| compound | case | functional | remark | result |
|---|---|---|---|---|
| Mo(acac)3 adsorbed on Mo(110) precovered with 3.4 C2H5 per nm² | 1.75 nm² cell, acac: acetylacetonate | rev-vdW-DF2 | this method missed its lab check on clean surfaces | adsorption energy (negative values indicate binding) -3.86 eV; change in adsorption energy relative to the clean surface (positive = weaker binding) 2.97 eV |
| IrCl(CO)3 adsorbed on Ir(111) precovered with 15.5 Zn per nm² | 1.03 nm² cell | RPBE//rev-vdW-DF2 | the same calculation in rev-vdW-DF2 missed its lab check on clean surfaces; it may split as it lands | adsorption energy (negative values indicate binding) -0.06 eV |